Computed values

With rev-vdW-DF2, we obtain for adsorbed NH₂NH on Mo(321) with preadsorbed NH at 12.6 per nm² (lateral cell area: 1.11 nm²) a shortest adsorbate-to-substrate N–Mo bond distance of 2.18 Å, a max. N-H bond length (adsorbate) of 1.03 Å and an intra-adsorbate N–N bond length of 1.46 Å.